Calculations on Sc$_{2}$Ag$_{2}$Al in Cmmm, orthorhombic with r²SCAN yield a CIELAB lightness L* of 80, a CIELAB a* (+ red, − green) of 0.00, a b* of 7 and a CIE 1976 a,b chroma of 7.

With r²SCAN, we obtain for ordered Mg$_{0.2}$Zn$_{0.8}$Pt$_{3}$ in P4/mmm, tetragonal a CIELAB lightness L* of 85, a CIELAB a* (+ red, − green) of -5, a b* of 3 and a CIE 1976 a,b chroma of 6.